Computed values

1. GaAl3As4 (space group P-43m, no. 215): HSE06 calculated band gap 1.89 eV [measured: Ga0.25Al0.75As (alloy, F-43m): band gap = 2.0 eV (300 K, indirect, Schottky barrier photoresponse)]
2. Pt2Ga3 (space group P-3m1), -0.75% biaxial strain in the (0001) plane: PBEsol strain normal to the (0001) plane 0.905 %
3. Sc2InAlN4 (space group R-3m, no. 166): PET-OMAD-S (machine-learned potential) energy of formation -1.27 eV per atom
4. ScAlN2 (space group P4/mmm, no. 123), under uniaxial strain of +1.2% in the [110] direction: WC hole mass (harmonic mean over directions) 0.279 m_e